Calculated properties

| compound | symmetry | case | functional | remark | impurity–vacancy binding energy (positive if attractive) [eV] |
|---|---|---|---|---|---|
| ScAl | Pm-3m | vacancy-assisted cobalt migration, replacing aluminum, with an aluminum-site vacancy as its partner | optB86b-vdW on r²SCAN geometries | not checked against measurements | 0.12 |
| ZrC | Fm-3m | Ti migration by the vacancy mechanism, on Zr's site, paired with a vacancy of Zr | DFT (r2SCAN) | not checked against measurements | 0.65 |